When the (112̄0) face of CuCo₃ [R3̄m] (t_film = 7.4 Å) is calculated with HSE, the calculated E_gap is 0.00 eV.
When Ag₂SiSe₃ [Cm] is calculated with GGA-PBEsol, the calculated E_gap is 0.00 eV.
When Hf4VS8Se2 [Cm] is calculated with HSE06+D3(BJ), the calculated E_gap is 0.80 eV.
We ran HSE on the (112̄0) face of Ni₂Co₃Rh [P3m1] (t_film = 6.3 Å) and found that its calculated E_gap is 0.00 eV.